Q: What does r2SCAN+rVV10 give for MgSnAsP (I2$_1$2$_1$2$_1$, orthorhombic)?
A: The magnetization M is 0.00 μB per atom.

Q: What does r²SCAN give for Gd3ONSe2 (C2/m)?
A: The mass per unit volume is 7.30 g/cm3, the energy above the convex hull of competing phases is 1 meV/atom and the atomisation energy per atom is 6.04 eV atom⁻¹.

Task: estimate the r2SCAN+rVV10 result for the (100) LaSeS surface (P2$_1$/c, monoclinic).
Answer: surface energy per unit area 0.78 J m-2

Q: What does G₀W₀@r2SCAN (with r2SCAN's spin-orbit coupling added) give for Ca$_2$SnSe$_4$ (Cmmm, orthorhombic)?
A: The computed direct QP gap (G₀W₀+SOC) is 1.63 eV and the computed G₀W₀+SOC gap difference E$_g$(direct) − E$_g$(fundamental) is 0.00 eV.

Q: What does r2SCAN+rVV10 give for ZnBe$_3$Te$_4$ (P$\bar{4}$3m, cubic)?
A: The G-modulus is 37 GPa and the Young's modulus is 91 GPa.

Task: estimate the r²SCAN result for ordered MgSe$_{0.5}$S$_{0.5}$ (Pna2$_1$, orthorhombic) (temperature: 300).
Answer: c-axis κ$_{lat}$ at 300 K from first-principles Boltzmann transport (r²SCAN) 12.09 W/(m·K)

Q: What does HSE give for Hg2ZnS3 (Cmc21)?
A: The magnetization M is 0.00 μB per atom.

Task: estimate the r2SCAN+U result for Mg$_2$Sn$_3$O$_8$ (P6$_3$mc, hexagonal).
Answer: mass per unit volume 5.61 g/cm3 and energy above the convex hull of competing phases 67 meV/atom

Q: What does r²SCAN give for AgZn$_2$AlSe$_4$ (I$\bar{4}$2m, tetragonal)?
A: The mass per unit volume is 5.10 g/cm3, the energy above the convex hull of competing phases is 10 meV/atom and the atomisation energy per atom is 3.22 eV atom⁻¹.

Q: What does r2SCAN+rVV10 give for the (20-21) surface of BaIn2Ge2 (P-3m1)?
A: The surface energy per unit area is 0.69 J m-2.

Task: estimate the r²SCAN result for Mg$_3$MoO$_6$ (R$\bar{3}$, rhombohedral).
Answer: ε(0) 27.1

Task: estimate the r²SCAN result for the (100) La$_4$Co$_2$Sn$_5$ surface (C2/m, monoclinic).
Answer: surface energy per unit area 0.84 J m-2

Task: estimate the r2SCAN+U result for barium cobalt arsenate (R$\bar{3}$, rhombohedral).
Answer: G-modulus 41 GPa and Young's modulus 102 GPa

Task: estimate the PBEsol, with HSE06's band energies result for platinum disulphide (R$\bar{3}$m, rhombohedral) (carriers: electrons).
Answer: acoustic-mode share of the resistance to electron transport, to the nearest 5 percent 30 % and m*$_{DOS}$ (electrons, HSE06 bands) 1.98 m_0

Q: What does r2SCAN+rVV10 give for Sc$_{10}$In$_3$Te$_3$ (P$\bar{6}$2m, hexagonal)?
A: The largest site-resolved magnetic moment is 0.23 μ_B, the spontaneous magnetization is 0.00 T, the Fermi-level spin polarization magnitude is 0.00 % and the energy by which FM order is favored over the best competing order is -5 meV per magnetic atom.

Q: What does r²SCAN give for Sc$_2$CuGa$_8$ (P4/mmm, tetragonal)?
A: The ΔH$_f$ is -0.38 eV atom⁻¹.

Task: estimate the r2SCAN+rVV10 result for the (110) surface of CdBeSe2 (I-42d).
Answer: surface energy per unit area 0.57 J m-2

Task: estimate the PBEsol, on the structure from r2SCANh, of the electrons alone, at long wavelengths result for Bi2Mo2O9 (Pbcn).
Answer: index of refraction (GGA-PBEsol) 2.479 and birefringence Δn calculated with PBEsol 0.218

Task: estimate the r²SCAN result for the (001) surface of AgGa3P2Se2 (P-4m2) (remark: may be polar).
Answer: surface energy per unit area 0.98 J m-2

Q: What does r²SCAN give for Ba$_2$FeO$_4$ (P2$_1$/c, monoclinic)?
A: The cell volume per atom is 16.9 Å³/atom.

Q: What does Boltzmann equation in the hybrid HSE06 give for zircon-type YAsO4 (I41/amd)?
A: The coherence fraction κ$_C$/κ$_L$ at 300 K (HSE06, BTE) is 3.00 %, the highest-to-lowest directional ratio of lattice thermal conductivity κ$_l$ at 300 K obtained by solving the BTE with HSE06 is 1.64, the lattice thermal conductivity along the least conductive direction at 300 K (BTE, HSE06) is 10.22 W/(m·K), the mean relative phonon linewidth at 300 K (BTE, HSE06) is 1.20 % and the orientation-averaged phonon thermal conductivity at 300 K calculated with the HSE06 hybrid functional is 12.4 W/(m·K).

Task: estimate the r2SCAN+rVV10 result for Sc$_2$SiTe (R$\bar{3}$m, rhombohedral).
Answer: bulk modulus K 74 GPa

Task: estimate the rev-vdW-DF2 result for AuAsS (Pca2$_1$, orthorhombic).
Answer: magnetization M 0.00 μB per atom

Task: estimate the Boltzmann equation in r2SCAN+rVV10 result for Ca$_3$As$_2$P (P$\bar{6}$2m, hexagonal).
Answer: off-diagonal fraction κ$_{OD}$/κ$_L$ at 300 K (BTE, r2SCAN) 3.81 %, ratio of κ$_L$ in the most conductive direction to that in the least conductive at 300 K (Boltzmann transport, r²SCAN) 1.17, lattice contribution to the thermal conductivity along the least conducting axis at 300 K, calculated by solving the BTE with the r²SCAN functional 4.51 W/(m·K), average phonon linewidth-to-frequency ratio at 300 K from the Boltzmann transport equation with r2SCAN 1.28 % and direction-averaged lattice thermal conductivity κ$_L$ at 300 K from dispersion-corrected r2SCAN 4.77 W/(m·K)